Computed values

Compound, System, Theory, Remark, Result
an O vacancy near the interface of HfO2 on GaAs(110), "0.0 Å into the GaAs from interface 1, the upper (110) face of GaAs against HfO2, at a site bonded to 1 Ga + 1 Hf", HSE06, one site in one model; a metastable level; this method missed its lab check; includes rebonding, "vertical transition level relative to the valence band maximum of GaAs, q = 0 → -1 1.71 eV; E_relax after vertical transition (0 → -1) 0.47 eV; vertical transition level relative to the valence band maximum of GaAs, q = -1 → 0 0.26 eV; E_relax after vertical transition (-1 → 0) 0.98 eV; ΔQ (0/-1) 10.9 amu^½ Å"
oxygen vacancy near the interface between Al2O3 and As-terminated GaAs(001), "1.8 Å from the upper As-terminated (001) face of GaAs, interface 1, into amorphous Al2O3, 3 Al bonded", HSE06, one site in one model; one charge is only metastable; the glass itself may hold the carrier; this method missed its lab check; includes rebonding, "vertical transition level relative to the valence band maximum of GaAs, q = -2 → -1 0.08 eV; E_relax after vertical transition (-2 → -1) 1.34 eV; ΔQ (-1/-2) 8.2 amu^½ Å"